Computed values

Within DFT (r2SCAN), AgZn2AlS4 (space group I-42m, No. 121) is found to have a n (E ⊥ c) of 2.335 and a n (E ∥ c) of 2.304.
GaRhSe3 (space group Pnma, No. 62) (300 K) was studied in r2SCAN+rVV10, where its intragranular κ_lat along the a axis (grain size 100 nm) equals 2.1 W/m-K, its b-axis κph within one 100 nm crystallite equals 12 W/m-K and its lattice thermal conductivity along the c axis within a single 100 nm grain equals 2.4 W/m-K.
Within r2SCAN + SOC, electron transport in W3MoSe4S4 (space group P-6m2, No. 187) (remark: The undoped crystal's own electrons and holes change the coefficient by 10 μV/K or more up to 10¹⁹ per cm³ at 900 K, and the second set's often at heavier doping and lower temperature too. Those values hang on the gap, and on giving electrons and holes the same relaxation time. r2SCAN usually makes a gap too narrow. HSE06 gives these bands a gap of 0.96 eV) is found to have a thermopower at 900 K for a doping level of 1e+18 cm⁻³ of -332 μV K⁻¹, a thermopower at 900 K for a doping level of 1e+19 cm⁻³ of -430 μV K⁻¹, a thermopower at 900 K for a doping level of 1e+20 cm⁻³ of -249 μV K⁻¹ and a thermopower at 900 K for a doping level of 1e+21 cm⁻³ of -107 μV K⁻¹.
Within DFT (r2SCAN), Ag3P11 (space group Cm, No. 8) is found to have a n for E ∥ (θ = 5° from z, φ = 180° from x) of 3.168, a refractive index for light polarized along the b axis of 3.265 and a n for E ∥ (θ = 85° from z, φ = 0° from x) of 3.301.